Simulation summary

- (N2H6)(H2PO4)2 (P21/c): r2SCAN+rVV10 electron DOS effective mass 0.74 m_e, electron effective density of states (Nc) at 300 K 1.6e+19 cm^-3, E_CB2 − E_CB1 0.73 eV, hole effective mass 15 m_e, hole DOS mass m_dh 18 m_e, hole effective density of states (Nv) at 300 K 2e+21 cm^-3
- Cs4V2O3S4 (Pnma): r2SCAN+rVV10 electron DOS effective mass 10 m_e, electron effective density of states (Nc) at 300 K 8e+20 cm^-3, E_CB2 − E_CB1 0.00 eV, hole effective mass 2.1 m_e, hole DOS mass m_dh 2.4 m_e, hole effective density of states (Nv) at 300 K 9.1e+19 cm^-3